When a monoclinic SnGe2Te3(010) slab (Cm) (slab thickness = 4.2 Å) is calculated with PBEsol, the EA is 3.99 eV. We ran LDA on Ni replacing Cu (Ni(Cu)) in theta-CuGa2 (P4/mmm) (substituted fraction x = 1/8) and found that its electronic density of states near the Fermi level (within about 0.4 eV) is 0.258 states/eV per atom. When a trigonal Ta2NbC3(10-10) slab (P-3m1) (slab thickness = 8.2 Å) is calculated with rev-vdW-DF2, the electronic density of states near the Fermi level (within about 0.2 eV) is 0.383 states/eV per atom. We ran PBE on a nanosheet of trigonal Pt2Se3Te (P3m1) (1L) (remark: doubtful: the gap is so narrow that the bands may be crossed or inverted) and found that its calculated energy gap is 0.07 eV. We ran PET-MAD-S 1.6 (machine-learned potential) on orthorhombic PtPdGeSi (Pmc21) and found that its heat of formation is -0.52 eV per atom. We ran SevenNet-l3i5 (machine-learned potential) on a neutral vacancy on the O sublattice (V(O)) (site 4 of 6) in trigonal La3YO6 (P3m1) (30-atom supercell, referenced to the pure elements) and found that its E_form is 6.59 eV. When monoclinic Al2PAs (Pm) is calculated with r2SCAN, the calculated largest eigenvalue gap in the neighborhood of the Fermi level is 1.663 eV and the calculated energy gap between occupied and unoccupied states is 1.663 eV. We ran HSE06@PBE on a rhombohedral K2ClBr(10-10) slab (R-3m) (slab thickness = 3.8 Å) and found that its E_vac − E_VBM is 6.30 eV. When PdTeSe (P3m1) is calculated with PET-OMat-S (machine-learned potential), the heat of formation is -0.32 eV per atom. When a rhombohedral CoCu(11-20) slab (R-3m) (slab thickness = 7.5 Å) is calculated with EAM (force field), the surface energy σ is 1.99 J/m^2. When a rhombohedral HgCdSeTe(11-20) slab (R3m) (slab thickness = 4.6 Å) is calculated with SCAN, the EA is 3.84 eV. We ran MACE-MPA-0 (machine-learned potential) on Al8C4S3O (R3m) and found that its elastic stiffness c44 is 34.61 GPa, its highest zone-center phonon frequency of the computed cell is 692.5 cm⁻¹, its mixing energy relative to Al2CO and Al2CS in the R3m structure is -6.582 meV per atom, its Poisson's ratio (Voigt–Reuss–Hill average) is 0.266, its longitudinal sound speed in the polycrystalline material is 7.743 km/s and its transverse elastic wave velocity in the polycrystal is 4.372 km/s. We ran PET-OMat-S+D3(BJ) (machine-learned potential) on monoclinic In3Al2P4Sb (Cm) (remark: without LO-TO splitting) and found that its highest-frequency Γ mode without LO–TO splitting is 426 cm⁻¹. When a neutral vacancy on the vanadium sublattice (v(V)) in hexagonal Ca3VCAs2 (P-6m2) (periodic cell with 28 atoms) is calculated with r2SCAN, the electronic density of states near the Fermi level (within about 0.4 eV) is 0.514 states/eV per atom, the spin polarisation near the Fermi level is 17.85 %, the total spin magnetic moment of the cell is 5.184 Bohr magnetons and the maximum local spin moment is 1.109 Bohr magnetons. We ran PBE on antiperovskite Rb3AuO (Pm-3m) and found that its heat of formation is -0.65 eV per atom. We ran HSE06 on a trigonal GaAl2Sb3(11-20) slab (P3m1) (slab thickness = 8.8 Å) and found that its E_vac − E_VBM is 5.20 eV.